Calculated properties

Formula, Symmetry, Case, Theory, Remark, Result
non-crystalline In–Ga–Zn oxide with [In]:[Ga]:[Zn] = 2:3:1, -, "O atom (of a hydroxyl; neighbours Ga at 2.18 Å (which has 5 O), In at 2.21 Å (6 O), In at 2.45 Å (4 O); H at 0.971 Å; 0.97 Å from the defect) at interstitial H (charge -1; as a hydroxyl; nearest metals Ga at 2.5 Å, In at 2.7 Å, Ga at 2.9 Å, In at 2.9 Å and Ga at 3.1 Å)", DFT-r2SCAN, "not checked against measurements; a learned potential made the glass; metals trap two of the electrons, and in HSE06 such forms are almost never as stable as charge +1; without the cell's charged background, about 0.2 eV higher per unit of positive charge; with the core hole its sign may differ", initial-state chemical shift of the O 1s binding energy from its mean in the defect-free film 0.46 eV; initial-state chemical shift of the O 1s XPS binding energy from the same atom's defect-free value 0.38 eV
hexagonal BN, -, "(Al_B–B_N) defect complex, at the measured lattice, charge +1, spin 1/2, about Cs symmetry, nucleus: Al with 3 N at 1.77 to 1.99 Å, part of the defect, 2.19 Å from the atom with the most spin", r2SCAN on HSE06 geometries, "the sign means little, as η is near 1", e²qQ/h of ²⁷Al 14.7 MHz
"substitutional germanium (Ge_Zn) near the interface in an amorphous HfO2-on-InGaZn4O7 stack, both layers amorphous", -, "within non-crystalline InGaZn4O7, 1.7 Å from interface no. 1", DFT-HSE06, one site in one model; shallow levels aren't counted, only stable charge state within the gap of amorphous InGaZn4O7 2 e
amorphous ZrO2, -, "reaction Zr-O + CH3OH → Zr-OCH3 + H-O of one molecule with one Zr-O bond, at one 2.02 Å bond picked for a low transition state, with the attacked Zr bonded to 6 O, and the leaving O to 3 Zr at angles of 130° and 132° to the bond", r2SCAN+rVV10, a learned potential made the glass; other bonds change too; the attacked bond doesn't fully break, ZPE(TS) − ZPE(free gas) − ZPE(empty glass) 0.01 eV; ZPE(products) − ZPE(free reactant molecule) − ZPE(empty glass) 0.11 eV
β-Ga2O3, "C2/m, monoclinic", "Te_O, charge +1, spin 1/2, on the O site with 3 Ga at a mean 1.91 Å, about Cs symmetry, nucleus: Ga with 3 O at 1.82 to 1.83 Å and 1 Te at 2.51 Å, 2.51 Å from the atom with the most spin", DFT-HSE06, this charge is never the stable one; the isotropic part lacks core polarization, gallium-69 contact hyperfine constant -29.7 MHz; anisotropic part (A∥ − a_iso)/2 of the ⁶⁹Ga hyperfine interaction -0.67 MHz
(101) face of α-cristobalite (SiO2) bearing 4.9 single silanols (≡Si–OH) per square nanometre, -, "reaction O-B(NMe2)2* + H2O → O-B(NMe2)(OH)* + HNMe2 (co-reactant's ligand exchange; following O-H* + B(NMe2)3 → O-B(NMe2)2* + HNMe2; the grafted B is bonded to one O of the surface), simulation cell of area 1.63 nm²", r2SCAN+rVV10, -, "slab HOMO energy vs. vacuum after reaction (any gas-phase product removed) -5.95 eV; slab LUMO energy relative to vacuum after the reaction step (any gaseous product removed) -0.96 eV; difference in surface-normal dipole per cell, reacted surface without any gaseous product minus the step's starting surface (positive towards the vacuum) 0.06 e Å"
Σ5 (210)[001] symmetric tilt coincidence-site-lattice boundary in CsCl-type RuAl with Ti occupying the Ru site, -, "solute at the most compressed Ru site of the GB, 1 atom per 1.19 nm²", DFT-r2SCAN, not checked against measurements, "solute binding energy relative to a substitutional site in bulk RuAl, negative if bound 0.15 eV"
BH2I* on Mo(111), -, -, optB88-vdW//rev-vdW-DF2, "the same calculation in rev-vdW-DF2 missed its lab check; some starts fell apart, so it may be short-lived", adsorption energy (negative values indicate binding) -0.67 eV; formation energy w.r.t. BH3(g) + HI(g) + H2(g) -1.37 eV
otherwise clean Ge(001)-(2×1) surface, -, "reaction SnH2* → Sn* + H2(g) (elimination from an adsorbed fragment; the group's H leaves with one of its own H atoms) bridging the two atoms of one dimer (Ge and Ge), surface supercell of 2.56 nm²", transition-state theory on rev-vdW-DF2//r2SCAN+rVV10, not checked against measurements; the surface rearranged as it relaxed, "log10 k (s⁻¹) for barrier crossing from the initial state of the path, 300 °C 6.7; log10 k (s⁻¹) for barrier crossing from the initial state of the path, 400 °C 7.6; log10 k (s⁻¹) for barrier crossing from the initial state of the path, 500 °C 8.3"
Al2 Au1, "Fm-3m, cubic", "In diffusion by exchange with a vacancy, substitutional on the Al site, paired with an Al vacancy, chemical potentials limited by the elemental phases or spontaneous vacancy formation, competing compounds neglected", DFT-r2SCAN, this method missed its lab check; diffusion in real samples may be far faster, activation energy for diffusion including vacancy formation in the gold-rich limit 2.09 eV; activation energy for diffusion including vacancy formation in the aluminum-rich limit 2.82 eV
non-crystalline In–Ga–Zn oxide with [In]:[Ga]:[Zn] = 2:1:3, -, "O atom (bonded to 1 In and 3 Zn at 1.94 to 2.13 Å), defect-free, melt-quenched sample 6", DFT-r2SCAN, such values missed their lab check; a learned potential made the glass, oxygen-17 quadrupolar coupling C_Q 1.51 MHz; EFG asymmetry parameter η 0.58
4H-SiC, "P6_3mc, hexagonal", "(P_C–V_C) defect complex, C_h–C_k site pair, M(q = +1) = 0 μ_B, M(q = 0) = 1 μ_B", DD-r2SCAN, "one charge is never the lowest (negative U); such barriers missed their lab check, and real ones can be far lower", "Marcus barrier for electron capture in charge state +1 0.11 eV; Eb,p (classical, CC diagram, q = 0 before capture) 1.62 eV; nonradiative hole capture barrier in the Marcus approximation, charge state 0 before capture 1.19 eV"
interstitial F in amorphous In-Zn oxide (In:Zn = 1:2), -, "at a site where it rests at charge -1 as a fluoride ion, with F bonded to In at 2.21 Å, In at 2.23 Å, Zn at 2.33 Å, Fermi level at the conduction band minimum, against ½F2", DFT-HSE06, a learned potential made the glass; not checked against measurements; one site in one model, energy of formation for charge state -1 -2.95 eV
"H interstitial (H_i) near the interface, nitrided SiO2 on 4H-SiC polar faces", -, "4.7 Å into the 4H-SiC from interface 2, the C face, (000-1), of 4H-SiC against nitrided SiO2, bonded to 1 C at charge +1, bonded to 4 Si at charge -1, Fermi level at the VBM of 4H-SiC, against H2 molecules", DFT-HSE06, one site in one model; its depth differs with its charge; not checked against measurements, formation energy for a defect charge of -1 4.26 eV
baddeleyite-type HfO2, -, "(Al_Hf–S_O) defect complex, charge 0, spin 1/2, on the O site with 3 Hf at a mean 2.08 Å, about C1 symmetry, nucleus: Al with 4 O at 1.76 to 2.09 Å and 1 S at 2.25 Å, part of the defect, 2.25 Å from the atom with the most spin", PBEsol on HSE06 geometries, this charge is never the stable one, e²qQ/h of ²⁷Al -7.17 MHz; Voronoi atomic spin population ρ -0.002 electrons
reaction Hf(cyclo[CCHCHCHCH])Cp(NH)Cl* → Hf(cyclo[CCHCHCHCH])(NH)Cl* + (Cp)* on Hf/N-terminated HfN(100), -, -, rev-vdW-DF2, -, "transition-state Hf–C bond length for the bond being broken 2.90 Å; ν‡ (magnitude of the imaginary frequency, fixed slab) 69 1/cm; net Bader charge of the adsorbate at the transition state -1.67 e; zero-point energy correction to the forward activation energy -0.11 eV"
amorphous MgAl2O4, -, "one N2 molecule, at one cell's bottleneck, in a ring of 3 Al, 3 Mg and 6 O atoms, centred 1.55 Å from the nearest atom of the undisturbed glass, closest contact N to Mg 2.11 Å", rev-vdW-DF2 on r2SCAN+rVV10 geometries, not checked against measurements; a learned potential made the glass; bonds of the glass change; a lower path may be missing, "overall permeation barrier along the optimal minimum-energy path (MEP) through the glass, referenced to the isolated gas species 3.84 eV; ETS − E_min for diffusion (TS: highest point of the easiest path through the glass, min: lowest-energy site) 2.82 eV"
non-crystalline In–Ga–Zn oxide with [In]:[Ga]:[Zn] = 3:1:1, -, "O atom (bonded to 3 In; 3.34 Å from the defect) at an O vacancy (charge +2; the missing O was bonded to 2 In and 1 Ga; nearest metals Ga at 2.1 Å, In at 2.2 Å, In at 2.3 Å, In at 3.1 Å and Zn at 3.4 Å)", LAK on r2SCAN geometries, "such values missed their lab check; a learned potential made the glass; the sign means little, as η is near 1", oxygen-17 quadrupolar coupling C_Q -3.41 MHz
"substitutional carbon (C_Hf) near the interface in an amorphous HfO2-on-SiO2 stack, both layers amorphous", -, "0.1 Å into the amorphous SiO2 from interface 2, at a site bonded to 7 O, Fermi level at the VBM of amorphous HfO2, against graphite and hcp Hf", DFT-r2SCAN, one site in one model; includes a wider rearrangement of the stack; not converged with the cell's size; not checked against measurements, formation energy for a defect charge of 0 8.13 eV; formation energy for a defect charge of -1 12.04 eV; formation energy for a defect charge of -2 13.94 eV; formation energy for a defect charge of -3 18.25 eV; formation energy for a defect charge of -4 21.67 eV
ferroelectric LiNbO3, R3c, Cu on Nb's site, DD-RSH-CAM, less sure for a partly filled d or f shell; the carriers may be the host's own; a charge may not be stable; this method missed its lab check, (4+/3+) level relative to the valence band maximum 1.73 eV; (4+/3+) level's depth below the conduction band minimum 4.47 eV
diamond cubic Si, Fd-3m, "In on Si's site next to interstitial Fe, net spin 4 μB at charge +1 and 3 μB at charge 0", DD-r2SCAN, such values missed their lab check, "spectral width of the emission at T = 0 K (e⁻ capture, initial q = +1) 0.09 eV"
"α-Al2O3(0001) (hydroxylated, bridging OH: 15.3 nm⁻²)", -, "band of the Ti-O stretch of O bonded to two Al and Ti (mixed with the Al-O stretch of O bonded to two Al and Ti; one mode per cell) at the reacting site after the step O-SiMe3* + TiCl4 → O-TiCl3* + SiMe3Cl (earlier: SiMe3(NMe2) binds at O-H and loses NMe2 as HNMe2), simulation cell of 1.4 nm²", rev-vdW-DF2, such values missed their lab check in r2SCAN+rVV10; the product may have lower forms, harmonic wavenumber 750 1/cm
gaseous Nb(NtBu)(NEt2), -, name: (tert-butylimido)(diethylamido)niobium, G0W0@ωB97X-D3(BJ)//ωB97X-D3(BJ), not checked against measurements; a ground state's spin is unsure, "ionisation energy of occupied level 19, counted from the highest, degenerate levels grouped 17.1 eV; ionisation energy of occupied level 20, counted from the highest, degenerate levels grouped 18.8 eV; ionisation energy of occupied level 21, counted from the highest, degenerate levels grouped 20.5 eV; ionisation energy of occupied level 22, counted from the highest, degenerate levels grouped 22.0 eV; ionisation energy of occupied level 23, counted from the highest, degenerate levels grouped 22.0 eV; ionisation energy of occupied level 24, counted from the highest, degenerate levels grouped 22.6 eV"
C, Fd-3m, "Mg on C's site next to O on C's site, charge +2, spin 1, about C3v symmetry, nucleus: Mg with 1 O at 1.77 Å and 11 C at 1.87 to 2.57 Å, part of the defect, 1.87 Å from the atom with the most spin", DD-PBE0 on HSE06 geometries, -, ²⁵Mg quadrupolar coupling constant CQ -5.30 MHz; Voronoi atomic spin population ρ 0.126 electrons
"SiHMe3 adsorbed on fluorinated rutile SnO2(110), with 4.7 terminal F and 4.7 bridging F per nm²", -, "coverage 0.78 × 10¹⁴ cm⁻², molecular state", HSE06-D3//r2SCAN+rVV10, "not checked against measurements; depends on the slab's thickness; at best metastable, as a reacted form is lower in r2SCAN+rVV10", E_ads (negative for stable adsorption) -0.57 eV
Ta substituted at the Pd position in non-crystalline Pd80Si20, -, mean value over the sites sampled, RPBE on r2SCAN geometries, the same calculation in r2SCAN missed its lab check; a learned potential made the glass; some hops differ from the host atom's; sites were chosen for an easy hop of the host's atom, relative activation energy for vacancy hopping vs Pd (barrier difference less binding) 0.37 eV
In1 Sb1, "F-43m, cubic", "cleavage on the (111) plane, cleavage between adjacent In and Sb planes spaced 2.84 Å apart", DFT-r2SCAN, may depend on the slab's thickness, unrelaxed cleavage energy at full separation 1.626 J/m²
Si2Cl6* → SiCl2SiCl3* + Cl* on the Si-terminated NiSi2(111) surface with 5.2 CO/nm² preadsorbed, -, A = 1.15 nm², RPBE//rev-vdW-DF2, the surface itself rearranges, "transition-state level on the energy profile, with the gas-phase reactant as zero 2.40 eV; ΔETS relative to the clean surface (gas-phase reference for both) 0.93 eV"
Al3 Ru2, "I4/mmm, tetragonal", "free-standing 1.31 nm thick (110) film, 6-layer slab at 300 K, current in the [1-1-1] direction", PBEsol + non-self-consistent spin-orbit coupling on rescaled r2SCAN geometries, not checked against measurements, "width-normalized ballistic conductance 6.54 G₀/nm; G_ballistic/A 0.389 ×10¹⁵ S/m²; per-area ballistic conductance ratio (G/A)/(G/A)_bulk 1.22; relative conductivity σ/σ_bulk (constant-τ approximation, same τ for both) 0.778"
transition state for gas-phase ligand exchange between ZnCl2 and SiH2I2 to give ZnClI and SiH2ClI, -, reaction path with 2S+1 = 1, ωB97X-D3(BJ), -, distance between the Zn and Cl atoms of the bond being broken 2.31 Å; Mayer bond order for the Zn-Cl bond being cleaved 0.56; distance between the Si and I atoms of the bond being broken 2.75 Å; Mayer bond order for the Si-I bond being cleaved 0.65; incipient Zn–I bond distance 2.52 Å; forming-bond Zn-I Mayer BO 0.77
NiCl2(10-14) with an extra NiCl2 formula unit, -, "reaction Ni(Me2amd)2* → Ni(Me2amd)2(g) (Me2amd = N,N'-dimethylacetamidinate) at the added Ni atom (originally bonded to 4 Cl), cell area 1.44 nm²", RPBE//r2SCAN+rVV10, not checked against measurements; another spin state is close in energy, energy cost of releasing the etch product from the surface into the gas phase 0.30 eV
Zr in place of one N atom 2.1 Å below the TiN(100) surface, -, Zr relaxes off the site, RPBE on rescaled rev-vdW-DF2 geometries, "the same calculation in rev-vdW-DF2 missed its lab check on pure metals; metastable, as a structure with a displaced host atom lies over 1 eV lower", "energy to substitute Zr for N, with Zr from Zr(s) and N released as gaseous NH3 minus 3/2 H2 10.62 eV; ΔE_seg (this site minus the equivalent site at 4.3 Å depth) 0.44 eV"